According to r²SCAN, a 2D sheet of GeSb2STe3 (uniaxial ΔL/L0 = +3% along the in-plane direction orthogonal to a shortest lattice vector) has a ⟨dNN⟩ of 2.832 Å, a thickness between the outermost atoms of 10.85 Å, a minimum distance from S to its nearest neighbors of 2.622 Å, a largest S–ligand distance in the first coordination shell of 2.915 Å and a lateral strain ε_lat (in-plane) of -1.212 %.